First-principles data

## FeNi3 [I4/mmm]
r2SCAN-L results
density of states within about 0.2 eV of the Fermi level: 0.766 states/eV per atom
spin polarisation near the Fermi level: -58.90 %
largest spin moment on one atom: 2.918 μB
observed: FeNi3 (Cu3Au type, Pm-3m): ordered moment 2.99 μB (for Fe, ordered state)

## MgCd2Zn4Te7 [R3m], -0.75% biaxial strain in the (0001) plane
r²SCAN results
strain normal to the (0001) plane: 0.481 %

## Rb3ReH6 [Fm-3m]
PBEsol results
density of states within about 0.2 eV of the Fermi level: 0.626 states/eV per atom
spin polarisation near the Fermi level: -100 %
largest spin moment on one atom: 0.705 μB

## tetragonal VPO5 [P4/nmm], P4/nmm starting geometry
r²SCAN results
bulk modulus: 69 GPa